Computed values

r2SCAN+rVV10 run on MoS1.879Te0.121 (R3m, #160), chemically disordered alloy finished: mean nearest-neighbour Mo–S distance = 2.41 angstrom, mean nearest-neighbour Mo–Te distance = 2.70 angstrom
r²SCAN run on Sn0.881S0.119O2 (P42/mnm, #136), chemically disordered alloy finished: mean nearest-neighbour Sn–O distance = 2.08 angstrom, mean nearest-neighbour S–O distance = 2.08 angstrom
r²SCAN run on Ni0.492Pd0.508 (Fm-3m, #225), chemically disordered alloy finished: average first-neighbour Ni–Ni interatomic distance = 2.60 angstrom, mean nearest-neighbour Ni–Pd distance = 2.64 angstrom, average first-neighbour Pd–Pd interatomic distance = 2.70 angstrom
r²SCAN run on Si0.745Ge0.255 (Fd-3m, #227), chemically disordered alloy finished: average first-neighbour Si–Si interatomic distance = 2.36 angstrom, mean nearest-neighbour Si–Ge distance = 2.40 angstrom, average first-neighbour Ge–Ge interatomic distance = 2.44 angstrom
r²SCAN run on In0.117Al0.883N (P63mc, #186), chemically disordered alloy finished: mean nearest-neighbour In–N distance = 2.11 angstrom, mean nearest-neighbour Al–N distance = 1.90 angstrom
r²SCAN run on Ga0.938Mo0.062P (F-43m, #216), chemically disordered alloy finished: mean nearest-neighbour Ga–P distance = 2.36 angstrom, mean nearest-neighbour Mo–P distance = 2.36 angstrom
r²SCAN run on Ag0.633Cu0.367GaO2 (R-3m), random alloy finished: mean nearest-neighbour Ag–O distance = 2.07 angstrom, mean nearest-neighbour Cu–O distance = 1.90 angstrom
r2SCAN+U run on V0.75Ti0.25O2 (Pnma, #62), chemically disordered alloy finished: mean nearest-neighbour V–O distance = 1.94 angstrom, mean nearest-neighbour Ti–O distance = 1.96 angstrom
r²SCAN run on Zn0.25Mg0.75Al2O4 (Fd-3m, #227), chemically disordered alloy finished: mean nearest-neighbour Zn–O distance = 1.95 angstrom, mean nearest-neighbour Mg–O distance = 1.94 angstrom
r²SCAN run on Zn0.5Mg0.5TiO3 (R-3), random alloy finished: mean nearest-neighbour Zn–O distance = 2.12 angstrom, mean nearest-neighbour Mg–O distance = 2.10 angstrom
r²SCAN run on YNb0.5Ta0.5O4 (C2/c), random alloy finished: mean nearest-neighbour Nb–O distance = 1.89 angstrom, mean nearest-neighbour Ta–O distance = 1.90 angstrom
r2SCAN+rVV10 run on WTe1.933S0.067 (P63/mmc), random alloy finished: mean nearest-neighbour W–Te distance = 2.72 angstrom, mean nearest-neighbour W–S distance = 2.41 angstrom